First-principles data

monoclinic MnBPb (space group P2₁/m), ↑↑↓↓ by PBEsol → density of states N(E) averaged over approximately EF ± 0.4 eV 0.787 states/eV per atom, largest local spin magnetic moment μ_spin 2.044 μB, relative total energy (ferromagnetic start = 0) 69.61 meV per Mn atom
cubic Ca₈Pd (space group Fm3̄m) by HSE06 → B0 19 GPa